W2SSe3 (space group P3m1) by HSE06@PBE → calculated E_gap 1.22 eV
HfSiO4 (hafnium silicate) (space group #123) by DFT-HSE06 → calculated E_gap 1.41 eV; vs observed: HfSiO4 (amorphous): band gap = 6.0 eV
CdZnS2 (space group P-4m2), P-4m2 order by HSE06@PBE → calculated E_gap 2.35 eV
ordered W0.25Mo0.75Se2 (space group #25), +2.25% uniaxial strain along [100] by HSE06@PBE → calculated E_gap 1.27 eV